Computed values

stack of two identically oriented CaI2 monolayers arranged as AbC AbC, sites lettered from the bottom, anions in capitals
functional: rev-vdW-DF2
remark: not checked against measurements
rigid-layer shear (C) mode frequency: 12.9 cm^-1
ω_LBM (rigid layers): 24.6 cm^-1

monoclinic hafnia, N incorporated on the O sublattice next to N incorporated on the O sublattice (NO–NO), on the O site with 3 Hf neighbours at a mean 2.08 Å and the O site with 3 Hf neighbours at a mean 2.08 Å, net spin 1 μB at charge +3 and 2 μB at charge +2, in a metastable form at charge +2
functional: DD-r2SCAN
remark: it has rearranged away from the named sites; such values missed their lab check
vertical PL energy, conduction band electron captured by the defect at q = +3: 2.41 eV
vertical photoionisation energy for electron release from charge state +2: 5.44 eV